First-principles data

According to HSE06, Si on the Sb site in orthorhombic antimony selenide (Pnma) (on the 4c site with 5 Se neighbours at a mean 2.84 Å) (remark: a lower state may be missing; not checked against measurements) has a highest stable charge q of 1 e.
According to transition-state theory on optB88-vdW//r2SCAN+rVV10, the reaction [C2H2O2]H* + RuO4 → [C2H2O2]ORuO2(OH)* at a full inhibitor layer of acetic acid (bound by AcOH + OH* → C2H3O2* + H2O; 0.7 per nm²) on SiOCH, modeled as methylated amorphous SiO2 with 2.8 Si-CH3 and 1.4 OH per nm² (1.45 nm² cell, gas at 10 Pa) (remark: not checked against measurements; one patch of a glass that a learned potential made; the slab may have a lower form; with estimated vibrations) has a base-10 logarithm of the unimolecular rate constant from the adsorbed state in s⁻¹ at 250 °C of -1.7.
At the r2SCAN with semicore states level, an O atom (bonded to 2 Ga and 1 Zn at 1.81 to 2.03 Å) in a-InGaZnO (In:Ga:Zn = 1:3:6) (defect-free, quenched sample 4) (remark: such values missed their lab check; a learned potential made the glass) shows a C_Q(¹⁷O) of 5.77 MHz.
At the optB88-vdW//rev-vdW-DF2 level, CH2CNH adsorbed on Cu(111) (remark: the same calculation in rev-vdW-DF2 missed its lab check on binding energies) shows an adsorption Gibbs free energy ΔG_ads(T, p) at T = 200 °C and p = 10 Pa, harmonic approximation of 0.63 eV, an adsorption Gibbs free energy ΔG_ads(T, p) at T = 300 °C and p = 10 Pa, harmonic approximation of 0.90 eV and an adsorption Gibbs free energy ΔG_ads(T, p) at T = 400 °C and p = 10 Pa, harmonic approximation of 1.18 eV.